Simulation summary

Formula	Case	Method	Remark	Energy of adsorption, negative when adsorption is favorable [eV]
tBuOH adsorbed on bare α-Al2O3(0001)	associative (non-dissociative) adsorption at 0.73 nm⁻²	rev-vdW-DF2//r2SCAN+rVV10	-	-1.69
TiCp2Me2 adsorbed on α-cristobalite SiO2(101) with 4.9 single silanols per nm²	coverage 0.61 per nm², intact	r2SCAN+rVV10	this method missed its lab check	-0.83